Relaxed structures from a DFT study of Zr substituting for Cu at the coincidence interface of Al-terminated θ-CuAl2(001) with two sheets of graphene

They can include metastable forms and reference structures, such as a clean host or a free molecule. Learned potentials proposed many of the starting structures, and made any amorphous part.

A slab (Al60C80Cu30), relaxed in r2SCAN+rVV10 with the first 58 atoms held:
170
Lattice="5.9905 5.9905 0 -11.981 5.9905 0 0 0 29.23" pbc="T T F"
C -1.664 1.918 9.841
C -3.055 2.309 9.832
C 0.729 2.502 9.838
C -0.66 2.914 9.816
C -5.859 3.106 9.823
C -1.061 4.307 9.814
C -2.451 4.716 9.832
C -7.655 4.902 9.823
C 1.332 4.911 9.85
C -9.041 5.315 9.835
C -0.06 5.302 9.836
C -5.254 5.507 9.826
C 3.722 5.499 9.838
C 2.335 5.91 9.822
C -11.84 6.102 9.85
C -2.864 6.102 9.829
C -4.254 6.506 9.815
C -9.45 6.704 9.817
C -10.842 7.105 9.822
C 1.934 7.302 9.817
C -8.452 7.706 9.832
C 0.545 7.71 9.835
C -4.659 7.897 9.829
C -6.044 8.309 9.832
C -2.257 8.504 9.838
C -8.843 9.097 9.841
C -1.26 9.5 9.814
C -6.454 9.7 9.814
C -7.846 10.1 9.816
C -5.459 10.701 9.836
C 1.737 3.51 9.893
C -3.456 3.708 9.882
C -4.858 4.113 9.86
C -6.648 5.902 9.86
C 4.729 6.506 9.893
C -0.46 6.701 9.895
C -1.862 7.109 9.878
C -7.053 7.305 9.882
C -3.652 8.898 9.878
C -4.059 10.301 9.895
Cu -1.098 0.675 12.141
Cu 1.895 3.673 12.141
Cu -3.961 3.789 12.129
Cu -6.971 6.799 12.129
Cu -0.973 6.787 12.128
Cu -3.974 9.788 12.128
Al -3.086 1.701 13.387
Al -0.11 2.755 13.391
Al -7.935 4.728 13.38
Al -1.942 4.727 13.384
Al 3.975 4.66 13.391
Al -10.982 5.792 13.383
Al -4.933 5.828 13.38
Al 1.022 5.769 13.383
Al -9.06 7.675 13.387
Al -3.03 7.73 13.375
Al -6.034 8.819 13.384
Al -0.043 8.815 13.38
C -0.382 1.364 6.485
C -1.775 1.767 6.485
C 0.621 2.366 6.484
C -4.575 2.562 6.484
C -2.179 3.161 6.484
C -3.573 3.564 6.485
C 0.217 3.76 6.484
C -1.177 4.163 6.483
C -6.373 4.359 6.483
C 2.613 4.359 6.485
C -7.766 4.763 6.484
C 1.22 4.762 6.485
C -3.976 4.958 6.485
C -5.37 5.361 6.484
C 3.616 5.362 6.484
C -10.566 5.557 6.485
C -1.58 5.557 6.484
C -2.973 5.961 6.484
C -8.17 6.156 6.484
C 0.816 6.156 6.485
C -9.563 6.56 6.484
C -0.577 6.56 6.486
C -5.773 6.755 6.484
C 3.212 6.755 6.484
C -7.167 7.159 6.485
C 1.819 7.159 6.484
C -3.377 7.354 6.484
C -4.771 7.758 6.484
C -9.967 7.953 6.483
C -0.981 7.953 6.486
C -2.375 8.357 6.485
C -7.571 8.553 6.485
C -8.964 8.956 6.485
C 0.022 8.956 6.484
C -5.175 9.151 6.485
C -6.568 9.555 6.484
C -2.778 9.751 6.486
C -4.172 10.154 6.487
C -6.972 10.948 6.484
C -5.969 11.951 6.485
Cu -1.041 0.731 14.517
Cu 1.951 3.73 14.519
Cu -3.998 3.766 14.506
Cu -6.995 6.763 14.504
Cu -1.005 6.763 14.51
Cu -3.997 9.755 14.511
Al 1.016 1.689 15.718
Al -1.968 2.795 15.708
Al -6.048 4.715 15.697
Al -0.078 4.703 15.717
Al -9.046 5.807 15.71
Al -3.055 5.809 15.711
Al 2.909 5.786 15.718
Al -4.951 7.705 15.71
Al 1.036 7.705 15.711
Al -7.963 8.79 15.706
Al -1.953 8.804 15.715
Al -6.062 10.686 15.715
Cu -1.028 0.75 16.915
Cu 1.969 3.743 16.916
Cu -4.008 3.759 16.908
Cu -7.002 6.753 16.906
Cu -1.011 6.753 16.911
Cu -4.007 9.749 16.911
Al -3.048 1.724 18.093
Al -0.058 2.782 18.102
Al -7.97 4.723 18.095
Al -1.979 4.722 18.096
Al 4.001 4.713 18.101
Al -10.973 5.782 18.093
Al -4.977 5.785 18.088
Al 1.011 5.781 18.095
Al -9.035 7.712 18.092
Al -3.042 7.717 18.09
Al -6.038 8.78 18.094
Al -0.048 8.781 18.096
Cu -1.019 0.754 19.311
Cu -4.011 3.755 19.304
Cu 1.974 3.751 19.312
Cu -7.006 6.751 19.303
Cu -1.016 6.751 19.308
Cu -4.01 9.744 19.308
Al 1.03 1.704 20.479
Al -1.961 2.805 20.472
Al -6.063 4.702 20.467
Al -0.074 4.703 20.477
Al -9.055 5.803 20.473
Al -3.065 5.801 20.474
Al 2.925 5.801 20.478
Al -4.959 7.695 20.472
Al 1.032 7.697 20.474
Al -7.953 8.796 20.472
Al -1.961 8.796 20.476
Al -6.061 10.69 20.475
Cu -4.013 3.753 21.749
Cu -1.014 0.757 21.759
Cu 1.978 3.755 21.758
Cu -7.008 6.749 21.75
Cu -1.018 6.75 21.757
Cu -4.011 9.742 21.754
Al -3.089 1.686 22.72
Al -0.099 2.834 22.721
Al -7.929 4.679 22.72
Al -1.941 4.676 22.72
Al 4.056 4.672 22.721
Al -10.914 5.826 22.717
Al -4.939 5.817 22.719
Al 1.063 5.833 22.717
Al -9.08 7.675 22.719
Al -3.103 7.664 22.714
Al -6.084 8.818 22.721
Al -0.098 8.826 22.718

A slab (Al60C80Cu29Zr), relaxed in r2SCAN+rVV10 with the first 58 atoms held:
170
Lattice="5.9905 5.9905 0 -11.981 5.9905 0 0 0 29.23" pbc="T T F"
C -1.664 1.918 9.841
C -3.055 2.309 9.832
C 0.729 2.502 9.838
C -0.66 2.914 9.816
C -5.859 3.106 9.823
C -1.061 4.307 9.814
C -2.451 4.716 9.832
C -7.655 4.902 9.823
C 1.332 4.911 9.85
C -9.041 5.315 9.835
C -0.06 5.302 9.836
C -5.254 5.507 9.826
C 3.722 5.499 9.838
C 2.335 5.91 9.822
C -11.84 6.102 9.85
C -2.864 6.102 9.829
C -4.254 6.506 9.815
C -9.45 6.704 9.817
C -10.842 7.105 9.822
C 1.934 7.302 9.817
C -8.452 7.706 9.832
C 0.545 7.71 9.835
C -4.659 7.897 9.829
C -6.044 8.309 9.832
C -2.257 8.504 9.838
C -8.843 9.097 9.841
C -1.26 9.5 9.814
C -6.454 9.7 9.814
C -7.846 10.1 9.816
C -5.459 10.701 9.836
C 1.737 3.51 9.893
C -3.456 3.708 9.882
C -4.858 4.113 9.86
C -6.648 5.902 9.86
C 4.729 6.506 9.893
C -0.46 6.701 9.895
C -1.862 7.109 9.878
C -7.053 7.305 9.882
C -3.652 8.898 9.878
C -4.059 10.301 9.895
Cu -1.098 0.675 12.141
Cu 1.895 3.673 12.141
Cu -3.961 3.789 12.129
Cu -6.971 6.799 12.129
Cu -0.973 6.787 12.128
Cu -3.974 9.788 12.128
Al -3.086 1.701 13.387
Al -0.11 2.755 13.391
Al -7.935 4.728 13.38
Al -1.942 4.727 13.384
Al 3.975 4.66 13.391
Al -10.982 5.792 13.383
Al -4.933 5.828 13.38
Al 1.022 5.769 13.383
Al -9.06 7.675 13.387
Al -3.03 7.73 13.375
Al -6.034 8.819 13.384
Al -0.043 8.815 13.38
C 1.08 1.09 6.484
C -0.313 1.494 6.485
C 2.083 2.093 6.485
C -3.114 2.288 6.484
C -4.507 2.692 6.485
C -0.717 2.887 6.484
C -2.111 3.291 6.484
C 1.679 3.486 6.486
C 0.286 3.89 6.485
C -4.911 4.085 6.485
C 4.075 4.085 6.484
C -6.304 4.489 6.485
C 2.682 4.489 6.485
C -2.514 4.684 6.485
C -3.908 5.088 6.485
C 5.078 5.088 6.485
C -9.104 5.284 6.485
C -0.118 5.284 6.485
C -10.497 5.687 6.484
C -1.512 5.687 6.486
C -6.708 5.883 6.485
C 2.278 5.882 6.484
C -8.101 6.286 6.485
C 0.885 6.286 6.484
C -4.312 6.482 6.485
C 4.674 6.481 6.486
C -5.705 6.885 6.485
C 3.281 6.885 6.485
C -1.915 7.08 6.487
C -3.309 7.484 6.486
C -8.505 7.68 6.484
C 0.481 7.68 6.485
C -0.912 8.083 6.485
C -6.109 8.279 6.485
C -7.502 8.682 6.484
C -3.713 8.878 6.487
C -5.106 9.281 6.485
C -1.316 9.477 6.484
C -2.71 9.88 6.486
C -5.51 10.675 6.485
Cu -1.04 0.722 14.52
Cu 1.952 3.725 14.521
Cu -3.997 3.766 14.495
Cu -6.986 6.77 14.519
Cu -1.015 6.762 14.511
Cu -3.987 9.766 14.498
Al 1.017 1.68 15.721
Al -1.967 2.779 15.71
Al -6.043 4.735 15.698
Al -0.077 4.697 15.715
Al -9.007 5.82 15.718
Al -3.072 5.814 15.71
Al 2.901 5.781 15.715
Al -4.936 7.728 15.706
Al 1.025 7.696 15.702
Al -7.962 8.794 15.714
Al -1.928 8.827 15.7
Al -6.044 10.678 15.722
Cu -1.034 0.72 16.922
Cu -4.012 3.743 16.879
Cu 1.965 3.736 16.919
Cu -1.016 6.737 16.918
Cu -3.952 9.786 16.91
Cu -6.971 6.776 16.961
Al -6.017 8.858 18.026
Al -3.064 1.676 18.068
Al -0.068 2.738 18.105
Al -1.964 4.67 18.06
Al 3.981 4.681 18.112
Al -7.912 4.786 18.142
Al -10.916 5.833 18.064
Al -4.939 5.778 18.066
Al 0.999 5.758 18.106
Al -8.991 7.734 18.117
Al -2.995 7.763 18.055
Al -0.086 8.784 18.085
Cu -1.018 0.698 19.328
Cu -4.047 3.696 19.252
Cu 1.929 3.734 19.317
Cu -1.041 6.728 19.323
Cu -3.892 9.871 19.35
Cu -6.9 6.847 19.405
Al -4.683 7.716 20.14
Al -6.015 10.609 20.332
Al -1.98 2.69 20.422
Al -3.056 5.596 20.429
Al 1.025 7.614 20.374
Al 1.019 1.652 20.47
Al -0.182 4.634 20.455
Al 2.929 5.706 20.529
Al -8.091 8.839 20.539
Al -6.001 4.731 20.562
Al -8.863 5.907 20.595
Al -1.965 8.79 20.603
Cu -4.001 3.528 21.676
Cu 1.777 3.781 21.756
Cu 4.979 6.427 21.844
Cu -1.235 6.646 21.791
Cu -4.113 9.623 21.905
Zr -6.426 7.191 22.166
Al -3.511 7.273 22.582
Al -2.988 1.648 22.73
Al 0.866 5.915 22.653
Al -10.664 5.963 22.679
Al -0.102 8.591 22.729
Al -0.133 2.598 22.76
Al -2.007 4.487 22.763
Al -7.812 4.692 22.771
Al -6.481 9.906 22.877
Al -9.018 7.987 22.956
Al -5.046 5.042 23.206
Al 3.253 5.069 23.263

A slab (Al60C80Cu30), relaxed in r2SCAN+rVV10 with the first 58 atoms held:
170
Lattice="5.9905 5.9905 0 -11.981 5.9905 0 0 0 29.23" pbc="T T F"
C -1.664 1.918 9.841
C -3.055 2.309 9.832
C 0.729 2.502 9.838
C -0.66 2.914 9.816
C -5.859 3.106 9.823
C -1.061 4.307 9.814
C -2.451 4.716 9.832
C -7.655 4.902 9.823
C 1.332 4.911 9.85
C -9.041 5.315 9.835
C -0.06 5.302 9.836
C -5.254 5.507 9.826
C 3.722 5.499 9.838
C 2.335 5.91 9.822
C -11.84 6.102 9.85
C -2.864 6.102 9.829
C -4.254 6.506 9.815
C -9.45 6.704 9.817
C -10.842 7.105 9.822
C 1.934 7.302 9.817
C -8.452 7.706 9.832
C 0.545 7.71 9.835
C -4.659 7.897 9.829
C -6.044 8.309 9.832
C -2.257 8.504 9.838
C -8.843 9.097 9.841
C -1.26 9.5 9.814
C -6.454 9.7 9.814
C -7.846 10.1 9.816
C -5.459 10.701 9.836
C 1.737 3.51 9.893
C -3.456 3.708 9.882
C -4.858 4.113 9.86
C -6.648 5.902 9.86
C 4.729 6.506 9.893
C -0.46 6.701 9.895
C -1.862 7.109 9.878
C -7.053 7.305 9.882
C -3.652 8.898 9.878
C -4.059 10.301 9.895
Cu -1.098 0.675 12.141
Cu 1.895 3.673 12.141
Cu -3.961 3.789 12.129
Cu -6.971 6.799 12.129
Cu -0.973 6.787 12.128
Cu -3.974 9.788 12.128
Al -3.086 1.701 13.387
Al -0.11 2.755 13.391
Al -7.935 4.728 13.38
Al -1.942 4.727 13.384
Al 3.975 4.66 13.391
Al -10.982 5.792 13.383
Al -4.933 5.828 13.38
Al 1.022 5.769 13.383
Al -9.06 7.675 13.387
Al -3.03 7.73 13.375
Al -6.034 8.819 13.384
Al -0.043 8.815 13.38
C 1.084 1.124 6.483
C -0.309 1.528 6.484
C 2.087 2.127 6.484
C -3.109 2.322 6.484
C -4.503 2.726 6.484
C -0.713 2.921 6.483
C -2.107 3.325 6.483
C 1.683 3.52 6.485
C 0.29 3.924 6.484
C -4.907 4.119 6.484
C 4.079 4.119 6.483
C -6.3 4.523 6.484
C 2.686 4.523 6.484
C -2.51 4.718 6.484
C -3.904 5.122 6.484
C 5.082 5.122 6.484
C -9.1 5.317 6.483
C -0.114 5.317 6.484
C -10.493 5.721 6.483
C -1.507 5.721 6.484
C -6.704 5.916 6.484
C 2.282 5.916 6.483
C -8.097 6.32 6.483
C 0.889 6.32 6.483
C -4.307 6.516 6.483
C 4.678 6.515 6.485
C -5.701 6.919 6.484
C 3.285 6.919 6.484
C -1.911 7.114 6.485
C -3.305 7.518 6.485
C -8.501 7.714 6.483
C 0.485 7.714 6.484
C -0.908 8.117 6.484
C -6.105 8.313 6.484
C -7.498 8.716 6.483
C -3.708 8.912 6.485
C -5.102 9.315 6.484
C -1.312 9.511 6.483
C -2.706 9.914 6.484
C -5.506 10.709 6.484
Cu -1.041 0.731 14.517
Cu 1.951 3.73 14.519
Cu -3.998 3.766 14.506
Cu -6.995 6.763 14.504
Cu -1.005 6.763 14.51
Cu -3.997 9.755 14.511
Al 1.016 1.689 15.718
Al -1.968 2.795 15.707
Al -6.048 4.715 15.697
Al -0.078 4.703 15.717
Al -9.046 5.806 15.71
Al -3.055 5.809 15.711
Al 2.909 5.787 15.718
Al -4.951 7.705 15.71
Al 1.035 7.706 15.711
Al -7.963 8.791 15.706
Al -1.953 8.804 15.716
Al -6.062 10.686 15.716
Cu -1.028 0.75 16.915
Cu 1.969 3.743 16.916
Cu -4.008 3.759 16.907
Cu -7.002 6.753 16.905
Cu -1.011 6.754 16.912
Cu -4.007 9.749 16.912
Al -3.048 1.724 18.092
Al -0.058 2.782 18.102
Al -7.971 4.723 18.095
Al -1.979 4.723 18.096
Al 4.002 4.713 18.1
Al -10.973 5.781 18.094
Al -4.976 5.785 18.087
Al 1.01 5.781 18.095
Al -9.036 7.712 18.092
Al -3.041 7.718 18.092
Al -6.037 8.78 18.095
Al -0.049 8.782 18.095
Cu -1.018 0.754 19.311
Cu -4.011 3.755 19.303
Cu 1.974 3.752 19.311
Cu -7.007 6.751 19.302
Cu -1.017 6.752 19.31
Cu -4.01 9.744 19.311
Al 1.031 1.705 20.479
Al -1.96 2.805 20.47
Al -6.064 4.702 20.464
Al -0.075 4.704 20.478
Al -9.055 5.803 20.473
Al -3.066 5.801 20.473
Al 2.925 5.801 20.477
Al -4.96 7.694 20.474
Al 1.032 7.696 20.475
Al -7.954 8.798 20.47
Al -1.962 8.796 20.48
Al -6.061 10.691 20.478
Cu -4.012 3.751 21.746
Cu -7.008 6.751 21.748
Cu -1.013 0.757 21.758
Cu 1.976 3.755 21.756
Cu -1.018 6.751 21.761
Cu -4.011 9.741 21.759
Al -3.086 1.686 22.72
Al -0.101 2.836 22.719
Al -7.928 4.683 22.722
Al -1.944 4.677 22.721
Al 4.05 4.677 22.724
Al -10.91 5.829 22.717
Al -4.948 5.806 22.723
Al 1.065 5.834 22.717
Al -9.077 7.679 22.721
Al -3.112 7.652 22.712
Al -6.091 8.822 22.719
Al -0.097 8.83 22.717

A slab (Al60C80Cu29Zr), relaxed in r2SCAN+rVV10 with the first 58 atoms held:
170
Lattice="5.9905 5.9905 0 -11.981 5.9905 0 0 0 29.23" pbc="T T F"
C -1.664 1.918 9.841
C -3.055 2.309 9.832
C 0.729 2.502 9.838
C -0.66 2.914 9.816
C -5.859 3.106 9.823
C -1.061 4.307 9.814
C -2.451 4.716 9.832
C -7.655 4.902 9.823
C 1.332 4.911 9.85
C -9.041 5.315 9.835
C -0.06 5.302 9.836
C -5.254 5.507 9.826
C 3.722 5.499 9.838
C 2.335 5.91 9.822
C -11.84 6.102 9.85
C -2.864 6.102 9.829
C -4.254 6.506 9.815
C -9.45 6.704 9.817
C -10.842 7.105 9.822
C 1.934 7.302 9.817
C -8.452 7.706 9.832
C 0.545 7.71 9.835
C -4.659 7.897 9.829
C -6.044 8.309 9.832
C -2.257 8.504 9.838
C -8.843 9.097 9.841
C -1.26 9.5 9.814
C -6.454 9.7 9.814
C -7.846 10.1 9.816
C -5.459 10.701 9.836
C 1.737 3.51 9.893
C -3.456 3.708 9.882
C -4.858 4.113 9.86
C -6.648 5.902 9.86
C 4.729 6.506 9.893
C -0.46 6.701 9.895
C -1.862 7.109 9.878
C -7.053 7.305 9.882
C -3.652 8.898 9.878
C -4.059 10.301 9.895
Cu -1.098 0.675 12.141
Cu 1.895 3.673 12.141
Cu -3.961 3.789 12.129
Cu -6.971 6.799 12.129
Cu -0.973 6.787 12.128
Cu -3.974 9.788 12.128
Al -3.086 1.701 13.387
Al -0.11 2.755 13.391
Al -7.935 4.728 13.38
Al -1.942 4.727 13.384
Al 3.975 4.66 13.391
Al -10.982 5.792 13.383
Al -4.933 5.828 13.38
Al 1.022 5.769 13.383
Al -9.06 7.675 13.387
Al -3.03 7.73 13.375
Al -6.034 8.819 13.384
Al -0.043 8.815 13.38
C -0.252 1.514 6.486
C -3.052 2.309 6.486
C -4.445 2.712 6.486
C -0.655 2.908 6.485
C -2.049 3.311 6.485
C 1.741 3.507 6.487
C 0.347 3.91 6.486
C -4.849 4.106 6.486
C -6.242 4.509 6.486
C 2.744 4.509 6.486
C -2.453 4.705 6.486
C -3.846 5.109 6.486
C -9.042 5.304 6.485
C -0.056 5.304 6.486
C -10.435 5.707 6.485
C -1.45 5.707 6.486
C -6.646 5.903 6.486
C 2.34 5.903 6.485
C -8.039 6.306 6.486
C 0.946 6.307 6.485
C -4.25 6.502 6.485
C 4.736 6.502 6.487
C -5.643 6.906 6.486
C 3.342 6.905 6.486
C -10.839 7.101 6.485
C -1.854 7.101 6.488
C -3.247 7.505 6.487
C -8.443 7.7 6.486
C 0.543 7.7 6.486
C -9.837 8.104 6.486
C -0.851 8.104 6.486
C -6.047 8.299 6.486
C -7.44 8.703 6.485
C -3.651 8.898 6.487
C -5.044 9.302 6.486
C -1.255 9.497 6.485
C -2.648 9.901 6.486
C -7.844 10.096 6.485
C -5.448 10.695 6.486
C -6.841 11.099 6.486
Cu -1.034 0.734 14.523
Cu 1.955 3.738 14.507
Cu -4 3.761 14.493
Cu -6.998 6.76 14.501
Cu -1.005 6.756 14.511
Cu -3.996 9.759 14.507
Al 1.023 1.708 15.712
Al -1.965 2.8 15.71
Al -6.057 4.71 15.691
Al -0.065 4.697 15.72
Al -9.057 5.813 15.714
Al -3.057 5.8 15.706
Al 2.936 5.797 15.716
Al -4.955 7.698 15.708
Al 1.025 7.691 15.713
Al -7.947 8.807 15.686
Al -1.953 8.786 15.725
Al -6.062 10.697 15.727
Cu -4.029 3.754 16.883
Cu 2.011 3.776 16.909
Cu -7.004 6.747 16.904
Cu -1.02 6.72 16.926
Cu -4.004 9.736 16.898
Cu -1.005 0.769 16.952
Al -0.059 2.855 18.034
Al -3.054 1.714 18.057
Al -7.951 4.688 18.073
Al -2.01 4.691 18.089
Al 4.064 4.766 18.14
Al -10.941 5.774 18.075
Al -4.988 5.781 18.09
Al 1.031 5.794 18.107
Al -3.043 7.679 18.09
Al -8.983 7.753 18.056
Al -0.071 8.738 18.096
Al -6.058 8.784 18.096
Cu -4.087 3.754 19.277
Cu 2.074 3.857 19.309
Cu -7.013 6.742 19.311
Cu -1.01 6.667 19.336
Cu -4.02 9.693 19.28
Cu -0.928 0.818 19.397
Al 1.28 1.717 20.149
Al -2.135 2.783 20.351
Al -9.009 5.638 20.446
Al -4.968 7.622 20.429
Al -0.002 4.561 20.541
Al -6.135 4.679 20.462
Al -3.064 5.695 20.547
Al 1.005 7.662 20.476
Al -1.95 8.69 20.495
Al -7.877 8.834 20.544
Al 3.06 5.91 20.61
Al -5.945 10.8 20.574
Cu -4.122 3.791 21.745
Cu -3.955 9.582 21.701
Cu 2.095 3.781 21.756
Cu -1.064 6.576 21.781
Cu -7.194 6.724 21.797
Zr -0.494 1.421 22.241
Al -1.731 4.192 22.619
Al -9.507 7.427 22.577
Al -5.115 5.808 22.748
Al -3.143 7.513 22.704
Al -3.246 1.77 22.797
Al -7.96 4.577 22.78
Al 4.275 4.767 22.754
Al -6.002 8.629 22.759
Al -0.092 8.682 22.783
Al 0.99 5.883 22.902
Al -5.014 11.168 23.154
Al 0.681 3.514 23.768

A slab (Al60C80Cu30), relaxed in r2SCAN+rVV10 with the first 58 atoms held:
170
Lattice="5.9905 5.9905 0 -11.981 5.9905 0 0 0 29.23" pbc="T T F"
C -1.664 1.918 9.841
C -3.055 2.309 9.832
C 0.729 2.502 9.838
C -0.66 2.914 9.816
C -5.859 3.106 9.823
C -1.061 4.307 9.814
C -2.451 4.716 9.832
C -7.655 4.902 9.823
C 1.332 4.911 9.85
C -9.041 5.315 9.835
C -0.06 5.302 9.836
C -5.254 5.507 9.826
C 3.722 5.499 9.838
C 2.335 5.91 9.822
C -11.84 6.102 9.85
C -2.864 6.102 9.829
C -4.254 6.506 9.815
C -9.45 6.704 9.817
C -10.842 7.105 9.822
C 1.934 7.302 9.817
C -8.452 7.706 9.832
C 0.545 7.71 9.835
C -4.659 7.897 9.829
C -6.044 8.309 9.832
C -2.257 8.504 9.838
C -8.843 9.097 9.841
C -1.26 9.5 9.814
C -6.454 9.7 9.814
C -7.846 10.1 9.816
C -5.459 10.701 9.836
C 1.737 3.51 9.893
C -3.456 3.708 9.882
C -4.858 4.113 9.86
C -6.648 5.902 9.86
C 4.729 6.506 9.893
C -0.46 6.701 9.895
C -1.862 7.109 9.878
C -7.053 7.305 9.882
C -3.652 8.898 9.878
C -4.059 10.301 9.895
Cu -1.098 0.675 12.141
Cu 1.895 3.673 12.141
Cu -3.961 3.789 12.129
Cu -6.971 6.799 12.129
Cu -0.973 6.787 12.128
Cu -3.974 9.788 12.128
Al -3.086 1.701 13.387
Al -0.11 2.755 13.391
Al -7.935 4.728 13.38
Al -1.942 4.727 13.384
Al 3.975 4.66 13.391
Al -10.982 5.792 13.383
Al -4.933 5.828 13.38
Al 1.022 5.769 13.383
Al -9.06 7.675 13.387
Al -3.03 7.73 13.375
Al -6.034 8.819 13.384
Al -0.043 8.815 13.38
C -0.108 1.466 6.474
C -1.501 1.87 6.474
C 0.895 2.469 6.474
C -4.301 2.664 6.474
C -5.694 3.068 6.474
C -1.904 3.264 6.474
C -3.298 3.667 6.475
C 0.491 3.862 6.474
C -0.902 4.266 6.473
C -6.098 4.462 6.473
C 2.888 4.462 6.473
C -7.491 4.865 6.473
C 1.494 4.865 6.474
C -3.702 5.061 6.474
C -5.095 5.464 6.474
C 3.891 5.464 6.473
C -10.291 5.66 6.475
C -1.306 5.66 6.475
C -11.685 6.063 6.474
C -2.699 6.063 6.474
C -7.895 6.259 6.474
C 1.091 6.259 6.474
C -9.289 6.662 6.473
C -0.303 6.662 6.476
C -5.499 6.858 6.474
C 3.487 6.858 6.473
C -6.892 7.261 6.475
C 2.093 7.261 6.473
C -3.103 7.457 6.473
C -4.496 7.86 6.473
C -9.692 8.056 6.473
C -0.706 8.056 6.475
C -2.1 8.459 6.474
C -7.296 8.655 6.474
C -8.69 9.058 6.473
C -4.9 9.254 6.474
C -6.293 9.658 6.473
C -2.504 9.853 6.474
C -3.897 10.257 6.476
C -6.697 11.051 6.473
Cu -1.041 0.731 14.518
Cu 1.951 3.73 14.519
Cu -3.998 3.765 14.506
Cu -6.995 6.763 14.504
Cu -1.005 6.763 14.51
Cu -3.998 9.755 14.511
Al 1.016 1.689 15.719
Al -1.968 2.795 15.708
Al -6.048 4.715 15.696
Al -0.078 4.703 15.717
Al -9.046 5.806 15.709
Al -3.055 5.809 15.711
Al 2.909 5.786 15.719
Al -4.951 7.705 15.71
Al 1.036 7.705 15.711
Al -7.964 8.79 15.707
Al -1.953 8.804 15.715
Al -6.062 10.685 15.716
Cu -1.028 0.749 16.915
Cu 1.969 3.743 16.917
Cu -4.008 3.758 16.908
Cu -7.002 6.752 16.905
Cu -1.011 6.753 16.911
Cu -4.008 9.749 16.911
Al -3.049 1.723 18.093
Al -0.058 2.781 18.103
Al -7.971 4.722 18.095
Al -1.98 4.722 18.096
Al 4.001 4.712 18.102
Al -10.973 5.782 18.095
Al -4.977 5.785 18.088
Al 1.011 5.779 18.096
Al -9.035 7.712 18.093
Al -3.042 7.717 18.09
Al -6.038 8.779 18.094
Al -0.049 8.78 18.095
Cu -1.019 0.753 19.312
Cu -4.011 3.754 19.304
Cu 1.974 3.751 19.314
Cu -7.006 6.749 19.303
Cu -1.017 6.75 19.308
Cu -4.011 9.744 19.309
Al 1.03 1.703 20.48
Al -1.961 2.804 20.472
Al -6.064 4.7 20.466
Al -0.075 4.702 20.478
Al -9.055 5.801 20.473
Al -3.065 5.801 20.473
Al 2.924 5.8 20.481
Al -4.959 7.694 20.471
Al 1.031 7.696 20.474
Al -7.953 8.794 20.471
Al -1.962 8.794 20.477
Al -6.062 10.688 20.477
Cu -4.014 3.752 21.748
Cu -7.008 6.746 21.748
Cu -1.015 0.754 21.76
Cu 1.976 3.754 21.761
Cu -1.019 6.748 21.757
Cu -4.011 9.741 21.755
Al -3.087 1.688 22.722
Al -0.104 2.833 22.72
Al -7.927 4.676 22.72
Al -1.944 4.676 22.721
Al 4.058 4.666 22.721
Al -10.912 5.827 22.717
Al -4.94 5.816 22.718
Al 1.064 5.835 22.717
Al -9.077 7.675 22.721
Al -3.103 7.662 22.715
Al -6.082 8.812 22.723
Al -0.096 8.823 22.719
